Relaxed structures from a DFT study of interstitial N near the interface of amorphous Al2O3 on amorphous InGaZnO4

They can include metastable forms and reference structures, such as a clean host or a free molecule. Learned potentials proposed many of the starting structures, and made any amorphous part.

A periodic cell (Al52Ga20In20NO158Zn20, charge +2, net moment 1 μB), relaxed in r2SCAN:
271
Lattice="11 0 0 0 11 0 0 0 25.6374" pbc="T T T"
O 7.576 9.484 0.234
Ga 8.313 3.758 0.308
O 0.289 9.927 0.255
In 2.59 3.953 0.504
Zn 6.962 0.26 0.687
Zn 3.562 0.544 0.689
O 5.712 7.187 0.666
In 9.418 9.1 1.044
Ga 5.707 5.303 1.078
O 8.984 5.336 1.088
In 3.591 7.514 1.089
O 5.867 3.24 1.179
In 10.961 6.152 1.163
O 1.406 7.727 1.157
O 3.854 5.384 1.35
O 9.106 2.669 1.601
Zn 0.008 2.913 1.638
O 3.352 9.837 1.639
O 0.439 0.99 1.749
O 3.118 2.204 1.664
Zn 1.475 9.652 1.843
O 0.948 4.491 2.19
O 5.843 0.299 2.379
O 8.797 10.628 2.445
O 9.648 7.564 2.539
Ga 5.795 2.135 2.573
O 6.41 5.568 2.874
Zn 8.46 5.836 2.931
Ga 10.369 0.329 3.066
O 4.307 7.71 3.105
Ga 2.861 2.028 3.453
Zn 8.858 2.906 3.486
O 0.404 9.756 3.497
In 4.277 9.896 3.523
O 7.161 2.134 3.832
O 1.035 6.729 3.754
O 4.608 2.716 3.905
Zn 4.988 4.72 3.955
Ga 1.349 4.886 3.976
Ga 10.73 8.017 3.971
In 7.367 10.93 4.094
O 9.389 4.571 4.238
Zn 2.858 7.147 4.245
O 2.95 0.402 4.274
In 6.041 7.332 4.296
O 1.663 3.03 4.368
O 10.118 1.496 4.47
O 6.027 9.396 4.497
O 3.224 5.226 4.598
O 7.95 6.923 4.982
Zn 1.593 10.192 5.029
O 2.955 8.84 5.143
O 8.766 10.066 5.429
Ga 5.771 2.458 5.471
O 6.192 4.272 5.549
Zn 0.156 2.956 5.639
O 10.688 8.197 5.786
O 6.605 0.913 5.925
O 0.872 4.907 5.917
In 8.305 5.018 5.922
O 5.127 6.832 6.18
In 9.765 0.554 6.417
In 2.821 4.085 6.389
In 8.673 8.259 6.55
O 4.193 2.404 6.604
Zn 0.318 6.559 6.674
O 0.814 10.774 6.724
In 3.877 8.267 6.932
Zn 2.794 0.924 6.995
O 9.785 2.624 7.034
O 1.562 2.525 7.154
O 9.446 6.333 7.316
O 4.182 10.373 7.287
Zn 5.738 5.364 7.353
O 1.744 7.688 7.588
In 6.361 10.844 7.639
O 7.516 4.467 7.795
O 7.069 8.852 7.776
Ga 0.774 9.29 7.837
O 8.454 0.428 8.093
O 4.028 4.57 8.121
In 8.129 2.568 8.472
Ga 4.407 2.663 8.535
O 6.109 1.903 8.61
In 0.283 2.995 8.747
O 10.116 9.048 8.669
Zn 8.761 5.535 8.957
O 3.321 1.129 9.055
O 4.233 8.285 9.061
Ga 3.871 10.191 9.175
O 1.947 9.733 9.306
O 5.988 6.029 9.373
O 10.964 1.144 9.644
O 9.51 3.812 9.645
Zn 2.093 7.631 9.554
In 6.361 8.128 9.576
O 5.661 10.43 9.839
In 9.391 10.873 9.902
O 1.709 3.836 10.011
Ga 4.432 5.232 10.038
Zn 1.682 0.506 10.077
O 8.314 7.061 10.181
Ga 9.97 7.924 10.243
O 4.524 3.363 10.35
O 0.385 6.812 10.31
Zn 6.137 1.36 10.507
O 8.099 1.474 10.527
O 3.036 6.395 10.676
Ga 2.927 2.98 11.218
Zn 7.074 5.71 11.285
O 9.878 9.429 11.358
In 1.103 5.215 11.516
O 2.278 1.344 11.697
In 9.178 2.791 11.669
Ga 4.206 7.474 11.7
O 3.403 9.338 11.717
O 5.208 5.789 11.831
O 5.92 8.424 11.761
Zn 5.139 10.332 12.028
O 5.26 1.235 12.182
O 0.009 3.37 12.314
O 8.134 4.511 12.288
O 2.768 4.223 12.556
O 10.22 0.798 12.748
Ga 0.948 1.493 12.925
N 7.643 7.241 13.14
O 8.729 7.604 13.082
Ga 10.631 9.902 13.051
O 0.812 8.33 13.272
Ga 2.489 9.237 13.307
Zn 4.355 4.854 13.402
O 0.341 5.601 13.444
O 4.046 7.613 13.55
Ga 5.965 2.006 13.653
O 7.843 2.146 13.651
Ga 5.857 8.326 13.769
O 1.382 10.737 13.831
O 5.921 3.823 13.93
Al 7.759 4.085 13.983
O 6.042 10.11 14.024
Al 0.056 3.982 14.115
O 0.999 2.495 14.379
Al 0.595 6.988 14.428
O 9.526 9.943 14.517
In 9.267 1.074 14.839
O 9.399 3.776 14.817
O 7.475 5.633 14.982
O 3.062 9.228 15.1
O 5.332 1.454 15.338
O 4.152 5.663 15.33
O 1.997 6.706 15.41
O 10.182 7.21 15.442
Al 3.659 7.485 15.406
O 5.722 7.574 15.464
Al 6.115 10.882 15.632
Al 1.885 10.413 15.684
O 3.081 3.386 15.835
Al 5.841 5.7 15.888
Al 9.831 8.935 15.922
O 0.659 4.288 15.977
Al 2.45 5.038 16.023
Al 1.42 2.516 16.104
Al 8.658 6.473 16.084
O 7.767 0.273 16.185
O 2.234 0.976 16.29
O 10.519 1.869 16.45
Al 4.606 2.744 16.414
O 8.25 8.233 16.391
O 0.421 9.626 16.382
Al 9.785 3.544 16.671
O 5.773 4.086 16.764
O 5.514 9.732 16.823
Al 6.589 8.244 16.993
O 8.067 2.766 17.226
O 8.934 5.108 17.173
O 3.846 7.648 17.294
O 6.719 6.36 17.406
Al 7.293 4.287 17.658
O 2.692 10.132 17.674
Al 7.874 1.104 17.768
O 2.456 5.239 17.79
O 4.293 1.906 17.919
Al 4.16 9.287 17.869
O 1.532 2.585 18.038
Al 2.621 1.027 18.15
Al 0.936 9.564 18.122
Al 2.7 6.852 18.401
O 10.315 3.502 18.49
O 1.347 7.922 18.569
O 6.474 0.505 18.656
O 9.314 0.793 18.742
Al 10.875 1.782 18.671
Al 1.161 4.299 18.669
O 10.203 9.089 18.672
O 0.874 0.216 18.827
O 6.775 8.488 18.751
O 0.122 5.728 18.94
Al 7.222 6.765 19.186
Al 9.468 5.016 19.269
Al 10.687 7.428 19.331
O 7.498 4.695 19.361
O 8.952 6.799 19.358
Al 5.107 1.487 19.482
O 4.546 9.31 19.638
Al 9.463 10.31 19.702
Al 6.375 9.955 19.827
O 3.331 0.857 19.882
O 3.468 6.708 19.971
O 1.917 4.226 20.345
O 0.458 1.927 20.45
O 5.952 6.359 20.355
O 5.982 2.777 20.461
O 7.977 10.197 20.55
Al 0.976 0.205 20.736
Al 6.155 4.595 20.811
Al 4.855 7.74 20.769
O 2.048 9.746 20.85
O 5.55 0.328 20.891
O 9.791 4.677 20.985
Al 3.749 10.443 20.97
Al 2.964 5.457 21.102
O 0.105 7.462 21.052
O 10.433 10.412 21.12
Al 1.322 2.992 21.494
O 6.213 8.755 21.468
O 4.397 4.561 21.66
Al 6.6 1.634 21.832
Al 1.661 8.172 21.802
Al 0.073 5.768 21.86
O 3.619 8.261 22.014
O 1.846 6.282 22.183
Al 7.592 9.604 22.17
O 8.264 2.329 22.264
O 7.192 4.849 22.314
Al 8.864 4.175 22.415
O 1.014 0.486 22.546
O 2.718 2.446 22.505
O 0.495 3.99 22.657
O 3.869 10.919 22.779
Al 4.159 3.359 22.937
Al 10.615 10.255 22.898
O 6.983 0.093 23.026
O 9.071 9.077 23.013
O 5.619 2.381 23.143
O 9.798 5.925 23.128
Al 2.484 0.854 23.325
O 0.781 8.875 23.296
O 5.032 6.448 23.598
Al 4.152 7.919 23.646
Al 6.585 5.766 23.715
Al 9.291 7.459 23.78
Al 5.35 10.832 23.766
Al 8.715 1.718 23.884
O 10.014 0.537 24.21
O 9.334 3.532 24.208
O 7.588 7.17 24.203
Al 0.119 3.951 24.342
O 5.367 9.125 24.265
O 4.076 3.479 24.702
O 2.842 8.058 24.786
O 2.162 0.537 24.985
Al 5.729 2.646 25.031
Al 1.059 8.407 25.029
O 6.709 4.614 25.1
O 7.515 1.957 25.193
O 1.015 5.165 25.227
O 10.284 7.672 25.243
Al 6.566 8.224 25.212
O 5.211 0.813 25.257
O 0.614 2.594 25.355
Al 0.459 0.76 25.514

A periodic cell (Al52Ga20In20NO158Zn20, charge +2, net moment 1 μB), relaxed in r2SCAN:
271
Lattice="11 0 0 0 11 0 0 0 25.6374" pbc="T T T"
O 7.572 9.493 0.238
Ga 8.306 3.768 0.313
O 0.283 9.933 0.253
In 2.584 3.962 0.508
Zn 6.95 0.27 0.676
Zn 3.555 0.553 0.685
O 5.706 7.198 0.67
In 9.415 9.105 1.05
Ga 5.702 5.314 1.082
O 8.978 5.345 1.096
In 3.584 7.522 1.09
O 5.861 3.247 1.182
In 10.956 6.157 1.166
O 1.399 7.734 1.157
O 3.848 5.394 1.351
O 9.1 2.675 1.603
Zn 0.003 2.918 1.64
O 3.353 9.839 1.628
O 3.114 2.212 1.664
O 0.436 0.994 1.75
Zn 1.475 9.661 1.84
O 0.947 4.494 2.197
O 5.846 0.304 2.375
O 9.657 7.568 2.545
O 8.809 10.626 2.461
Ga 5.801 2.139 2.576
O 6.407 5.573 2.878
Zn 8.462 5.842 2.942
Ga 10.38 0.329 3.079
O 4.307 7.716 3.108
Ga 2.864 2.031 3.453
Zn 8.863 2.905 3.492
O 0.419 9.761 3.506
In 4.286 9.9 3.511
O 7.165 2.132 3.835
O 1.047 6.731 3.764
O 4.612 2.715 3.912
Zn 4.993 4.72 3.962
Ga 1.357 4.887 3.984
Ga 10.743 8.021 3.974
In 7.376 10.935 4.1
O 9.391 4.571 4.243
O 2.956 0.398 4.252
Zn 2.867 7.152 4.262
In 6.042 7.337 4.298
O 1.671 3.031 4.38
O 10.127 1.499 4.483
O 6.033 9.401 4.495
O 3.231 5.226 4.609
O 7.953 6.922 4.98
Zn 1.612 10.202 5.039
O 2.971 8.847 5.157
O 8.771 10.075 5.443
Ga 5.77 2.454 5.48
O 6.197 4.268 5.553
Zn 0.166 2.957 5.656
O 10.693 8.199 5.789
O 6.616 0.919 5.937
O 0.881 4.907 5.927
In 8.307 5.018 5.926
O 5.136 6.834 6.186
In 9.777 0.556 6.433
In 2.83 4.082 6.403
In 8.677 8.259 6.548
O 4.204 2.402 6.631
Zn 0.33 6.565 6.676
O 0.834 10.779 6.738
In 3.894 8.277 6.942
Zn 2.801 0.924 7.053
O 9.792 2.628 7.052
O 1.571 2.528 7.181
O 9.454 6.331 7.311
O 4.195 10.379 7.325
Zn 5.739 5.363 7.352
O 1.753 7.69 7.601
In 6.373 10.834 7.642
O 7.509 4.474 7.804
O 7.068 8.843 7.771
Ga 0.794 9.295 7.853
O 8.461 0.431 8.108
O 4.043 4.578 8.129
In 8.125 2.571 8.482
O 6.116 1.875 8.649
Ga 4.428 2.663 8.564
O 10.134 9.068 8.68
In 0.285 3.01 8.771
Zn 8.768 5.547 8.953
O 3.351 1.121 9.099
O 4.255 8.273 9.06
Ga 3.897 10.171 9.223
O 1.965 9.729 9.326
O 5.995 6.028 9.423
Zn 2.115 7.631 9.57
In 6.365 8.141 9.596
O 10.978 1.152 9.659
O 9.496 3.824 9.652
O 5.706 10.367 9.883
In 9.402 10.885 9.917
O 1.7 3.865 10.028
Ga 4.411 5.248 10.048
Zn 1.693 0.499 10.094
O 8.308 7.099 10.14
Ga 9.973 7.945 10.244
O 0.392 6.84 10.349
O 4.519 3.385 10.363
Zn 6.167 1.286 10.537
O 8.116 1.485 10.548
O 3.055 6.403 10.685
Ga 2.916 2.987 11.217
Zn 7.041 5.676 11.218
O 9.856 9.441 11.38
In 1.134 5.256 11.564
O 2.268 1.355 11.706
In 9.171 2.83 11.679
O 3.436 9.344 11.733
Ga 4.209 7.44 11.831
O 5.215 5.795 11.889
O 5.936 8.383 11.946
O 5.255 1.251 12.199
Zn 5.062 10.349 12.169
O 10.992 3.412 12.329
O 8.125 4.573 12.29
O 2.759 4.204 12.57
O 10.208 0.811 12.794
O 8.848 7.24 12.794
Ga 0.957 1.475 12.95
Ga 10.618 9.909 13.081
O 0.702 8.327 13.344
Ga 2.448 9.096 13.298
Zn 4.308 4.88 13.43
O 0.392 5.613 13.515
O 3.464 7.41 13.489
O 7.839 2.191 13.64
Ga 5.961 2.05 13.658
N 8.253 7.643 13.685
Ga 6.309 8.431 13.774
O 1.376 10.714 13.802
O 5.916 3.866 13.954
Al 7.757 4.125 13.982
O 6.148 10.206 14.038
Al 0.053 3.991 14.126
O 0.997 2.506 14.385
Al 0.59 6.992 14.528
O 9.464 9.908 14.52
In 9.25 1.089 14.837
O 9.39 3.801 14.822
O 7.477 5.68 14.964
O 3.105 9.267 15.082
O 5.329 1.492 15.343
O 4.132 5.687 15.343
Al 3.627 7.502 15.344
O 5.685 7.616 15.296
O 1.952 6.745 15.579
O 10.182 7.217 15.558
Al 1.898 10.434 15.629
Al 6.123 10.938 15.661
O 3.067 3.409 15.841
Al 5.832 5.705 15.838
O 0.642 4.283 16.015
Al 9.821 8.956 15.974
Al 1.412 2.523 16.111
Al 2.437 5.059 16.063
Al 8.619 6.508 16.128
O 7.777 0.298 16.201
O 2.235 0.985 16.279
O 10.505 1.875 16.446
Al 4.592 2.771 16.418
O 8.206 8.281 16.395
O 0.43 9.665 16.353
Al 9.788 3.561 16.671
O 5.768 4.11 16.753
O 5.503 9.752 16.799
Al 6.539 8.263 16.974
O 8.061 2.767 17.235
O 8.897 5.11 17.179
O 6.69 6.419 17.342
O 3.896 7.662 17.279
Al 7.279 4.27 17.654
O 2.699 10.153 17.682
Al 7.877 1.114 17.786
O 2.478 5.232 17.828
O 4.289 1.925 17.919
Al 4.16 9.303 17.863
O 1.524 2.587 18.041
Al 2.618 1.035 18.146
Al 0.95 9.584 18.09
Al 2.715 6.873 18.37
O 10.304 3.509 18.492
O 1.354 7.941 18.543
O 6.463 0.515 18.649
O 10.196 9.102 18.616
Al 10.87 1.791 18.677
Al 1.152 4.309 18.668
O 6.74 8.503 18.738
O 0.868 0.222 18.825
O 9.313 0.802 18.755
O 0.107 5.742 18.904
Al 9.453 5.04 19.244
Al 7.2 6.784 19.163
O 7.463 4.735 19.34
O 8.937 6.826 19.313
Al 10.689 7.441 19.294
Al 5.101 1.507 19.482
O 4.536 9.335 19.638
Al 9.465 10.303 19.688
Al 6.364 9.967 19.824
O 3.326 0.88 19.883
O 3.452 6.734 19.962
O 5.938 6.383 20.346
O 1.889 4.242 20.35
O 0.448 1.932 20.452
O 5.98 2.799 20.455
O 7.976 10.189 20.535
Al 0.97 0.209 20.732
Al 6.138 4.62 20.809
Al 4.839 7.761 20.762
O 2.049 9.76 20.85
O 5.55 0.351 20.888
O 9.768 4.708 20.964
O 0.101 7.476 21.019
Al 3.743 10.466 20.964
Al 2.947 5.477 21.087
O 10.434 10.401 21.108
Al 1.304 3.003 21.496
O 6.197 8.776 21.467
O 4.379 4.578 21.651
Al 6.594 1.657 21.831
Al 0.056 5.787 21.841
Al 1.654 8.182 21.791
O 3.608 8.261 22.017
O 1.826 6.292 22.176
Al 7.584 9.618 22.162
O 8.26 2.348 22.262
O 7.182 4.866 22.309
Al 8.861 4.199 22.408
O 1.004 0.491 22.543
O 2.7 2.465 22.511
O 0.454 3.996 22.649
O 3.863 10.936 22.773
Al 4.145 3.379 22.936
Al 10.607 10.26 22.893
O 6.976 0.108 23.019
O 9.06 9.089 23.01
O 5.61 2.405 23.138
O 9.783 5.945 23.111
Al 2.473 0.866 23.322
O 0.768 8.876 23.289
O 5.023 6.452 23.607
Al 4.144 7.924 23.647
Al 6.579 5.775 23.718
Al 9.28 7.473 23.779
Al 5.343 10.84 23.76
Al 8.711 1.736 23.883
O 10.006 0.547 24.205
O 9.322 3.55 24.213
O 7.58 7.18 24.206
Al 0.109 3.956 24.342
O 5.36 9.134 24.264
O 4.067 3.493 24.702
O 2.833 8.064 24.786
O 2.154 0.546 24.982
Al 5.722 2.66 25.029
Al 1.05 8.412 25.025
O 6.701 4.622 25.103
O 5.203 0.825 25.248
O 7.508 1.967 25.19
O 1.007 5.169 25.227
O 10.276 7.678 25.242
Al 6.559 8.235 25.215
O 0.603 2.599 25.354
Al 0.451 0.766 25.514

A periodic cell (Al52Ga20In20NO158Zn20, charge +2, net moment 1 μB), relaxed in r2SCAN:
271
Lattice="11 0 0 0 11 0 0 0 25.6374" pbc="T T T"
O 7.567 9.481 0.241
Ga 8.304 3.754 0.313
O 0.281 9.923 0.261
In 2.582 3.95 0.51
Zn 6.951 0.257 0.688
Zn 3.553 0.54 0.693
O 5.704 7.184 0.674
Ga 5.699 5.3 1.085
O 8.976 5.332 1.093
In 3.582 7.51 1.095
In 9.41 9.096 1.051
O 5.858 3.236 1.185
In 10.953 6.147 1.168
O 1.397 7.723 1.163
O 3.846 5.38 1.356
O 9.098 2.664 1.605
Zn -0.001 2.909 1.644
O 3.347 9.83 1.64
O 3.111 2.2 1.668
O 0.433 0.986 1.756
Zn 1.47 9.649 1.847
O 0.941 4.487 2.197
O 5.838 0.294 2.383
O 9.645 7.559 2.545
O 8.795 10.621 2.456
Ga 5.79 2.129 2.579
O 6.403 5.563 2.881
Zn 8.453 5.832 2.935
Ga 10.367 0.323 3.075
O 4.3 7.704 3.111
Ga 2.856 2.021 3.457
Zn 8.853 2.897 3.491
O 0.403 9.752 3.504
In 4.275 9.889 3.524
O 7.155 2.127 3.838
O 1.032 6.724 3.765
O 4.603 2.708 3.912
Zn 4.982 4.712 3.96
Ga 1.345 4.879 3.982
Ga 10.728 8.013 3.976
In 7.364 10.925 4.101
O 9.382 4.565 4.239
O 2.947 0.393 4.27
Zn 2.855 7.142 4.258
In 6.034 7.327 4.302
O 1.66 3.022 4.376
O 10.114 1.49 4.481
O 6.024 9.391 4.501
O 3.22 5.219 4.605
O 7.945 6.919 4.982
Zn 1.595 10.186 5.034
O 2.957 8.835 5.155
O 8.761 10.062 5.438
Ga 5.764 2.448 5.478
Zn 0.153 2.946 5.648
O 6.184 4.264 5.555
O 10.688 8.197 5.791
O 6.606 0.909 5.935
O 0.869 4.896 5.922
In 8.295 5.012 5.919
O 5.123 6.822 6.188
In 9.764 0.544 6.43
In 2.817 4.074 6.394
O 4.188 2.393 6.616
In 8.67 8.252 6.553
Zn 0.321 6.554 6.668
O 0.819 10.771 6.73
In 3.879 8.261 6.944
Zn 2.787 0.912 7.018
O 9.784 2.612 7.047
O 1.559 2.517 7.166
O 9.449 6.322 7.301
O 4.181 10.364 7.306
Zn 5.731 5.352 7.359
O 1.744 7.679 7.593
In 6.358 10.833 7.644
O 7.513 4.461 7.797
O 7.058 8.841 7.772
Ga 0.775 9.284 7.838
O 8.45 0.419 8.108
O 4.021 4.562 8.128
In 8.122 2.56 8.475
Ga 4.402 2.653 8.547
O 6.103 1.892 8.622
O 10.115 9.049 8.666
In 0.279 2.983 8.759
Zn 8.779 5.524 8.94
O 3.322 1.116 9.073
O 4.237 8.271 9.075
Ga 3.874 10.175 9.197
O 1.945 9.719 9.313
O 5.974 6.015 9.388
O 10.967 1.129 9.648
Zn 2.081 7.623 9.561
In 6.365 8.126 9.586
O 9.502 3.807 9.651
O 5.67 10.41 9.855
In 9.387 10.871 9.92
O 1.701 3.831 10.021
Ga 4.408 5.225 10.044
Zn 1.683 0.489 10.091
O 8.306 7.061 10.125
Ga 9.959 7.92 10.228
O 0.369 6.802 10.309
O 4.513 3.358 10.358
Zn 6.137 1.341 10.514
O 8.098 1.478 10.538
O 3.025 6.393 10.687
Ga 2.918 2.973 11.229
Zn 7.047 5.681 11.211
O 9.864 9.411 11.366
In 1.095 5.213 11.524
O 2.266 1.339 11.707
In 9.15 2.816 11.68
Ga 4.207 7.469 11.707
O 3.406 9.343 11.716
O 5.202 5.782 11.845
O 5.932 8.384 11.788
Zn 5.144 10.319 12.054
O 5.26 1.228 12.188
O 10.986 3.37 12.322
O 8.111 4.556 12.291
O 2.759 4.218 12.563
O 10.212 0.777 12.762
O 8.639 7.324 12.82
Ga 0.936 1.484 12.935
Ga 10.635 9.885 13.055
O 0.816 8.322 13.274
Ga 2.5 9.226 13.314
Zn 4.346 4.853 13.41
O 0.341 5.6 13.451
O 7.846 2.16 13.639
O 4.023 7.621 13.553
Ga 5.963 2.008 13.656
N 7.981 7.656 13.695
Ga 5.876 8.306 13.758
O 1.375 10.728 13.836
O 5.914 3.821 13.936
Al 7.743 4.108 13.986
O 6.02 10.102 14.027
Al 0.043 3.985 14.122
O 0.993 2.5 14.378
Al 0.592 6.986 14.437
O 9.5 9.899 14.505
In 9.253 1.055 14.829
O 9.381 3.804 14.818
O 7.452 5.648 14.988
O 3.055 9.232 15.113
O 5.327 1.455 15.339
O 4.142 5.664 15.333
O 1.991 6.71 15.421
Al 3.655 7.49 15.411
O 10.183 7.208 15.457
O 5.709 7.58 15.468
Al 6.098 10.877 15.632
Al 1.873 10.414 15.687
O 3.07 3.386 15.839
Al 5.824 5.708 15.903
Al 9.822 8.928 15.94
O 0.649 4.287 15.981
Al 2.441 5.04 16.028
Al 1.406 2.517 16.105
Al 8.653 6.476 16.086
O 7.755 0.269 16.179
O 2.219 0.977 16.294
O 10.495 1.869 16.431
Al 4.596 2.744 16.416
O 0.405 9.637 16.388
O 8.258 8.228 16.456
Al 9.762 3.542 16.67
O 5.759 4.088 16.768
O 5.505 9.734 16.833
Al 6.579 8.243 17.008
O 8.049 2.766 17.227
O 8.913 5.109 17.178
O 3.838 7.649 17.302
O 6.692 6.362 17.422
Al 7.277 4.287 17.665
O 2.68 10.134 17.682
Al 7.863 1.102 17.766
O 2.445 5.239 17.795
O 4.281 1.905 17.921
Al 4.149 9.288 17.876
O 1.514 2.583 18.04
Al 0.926 9.566 18.128
Al 2.609 1.028 18.154
Al 2.689 6.853 18.404
O 10.298 3.499 18.49
O 1.335 7.922 18.569
O 6.465 0.506 18.659
O 9.303 0.792 18.742
Al 10.863 1.784 18.687
Al 1.147 4.3 18.669
O 10.195 9.09 18.681
O 0.862 0.217 18.836
O 6.755 8.488 18.767
O 0.105 5.727 18.938
Al 7.208 6.765 19.196
Al 9.453 5.016 19.273
Al 10.674 7.427 19.335
O 7.485 4.694 19.368
O 8.939 6.799 19.37
Al 5.098 1.489 19.484
O 4.532 9.314 19.646
Al 9.451 10.31 19.708
Al 6.362 9.957 19.834
O 3.319 0.861 19.887
O 3.456 6.709 19.975
O 1.904 4.227 20.347
O 5.941 6.359 20.367
O 0.444 1.928 20.459
O 5.971 2.778 20.466
O 7.966 10.198 20.556
Al 0.964 0.203 20.744
Al 6.144 4.595 20.819
Al 4.843 7.742 20.775
O 5.539 0.331 20.895
O 2.038 9.746 20.856
O 9.782 4.674 20.988
Al 3.737 10.447 20.973
Al 2.953 5.457 21.105
O 0.098 7.46 21.055
O 10.421 10.413 21.127
Al 1.312 2.993 21.499
O 6.199 8.758 21.477
O 4.384 4.56 21.665
Al 6.589 1.635 21.837
Al 1.652 8.17 21.807
Al 0.063 5.766 21.865
O 3.607 8.255 22.022
O 1.835 6.278 22.189
Al 7.581 9.603 22.175
O 8.254 2.328 22.268
O 7.182 4.846 22.321
Al 8.855 4.174 22.419
O 2.707 2.445 22.51
O 1.004 0.483 22.553
O 0.484 3.989 22.662
O 3.859 10.918 22.783
Al 4.148 3.358 22.942
Al 10.604 10.252 22.905
O 6.973 0.093 23.031
O 9.06 9.075 23.019
O 5.609 2.382 23.147
O 9.787 5.924 23.131
Al 2.474 0.853 23.33
O 0.77 8.872 23.301
O 5.022 6.444 23.609
Al 6.576 5.763 23.722
Al 4.142 7.914 23.652
Al 9.28 7.457 23.785
Al 5.34 10.828 23.77
Al 8.706 1.716 23.889
O 10.003 0.534 24.216
O 9.325 3.529 24.213
O 7.578 7.167 24.209
Al 0.11 3.947 24.348
O 5.357 9.122 24.272
O 4.066 3.476 24.708
O 2.831 8.053 24.792
O 2.153 0.534 24.991
Al 5.72 2.644 25.036
Al 1.05 8.403 25.034
O 6.699 4.61 25.107
O 7.505 1.955 25.197
O 1.006 5.16 25.233
O 10.275 7.669 25.248
Al 6.557 8.221 25.219
O 5.201 0.81 25.26
O 0.605 2.59 25.36
Al 0.45 0.757 25.521
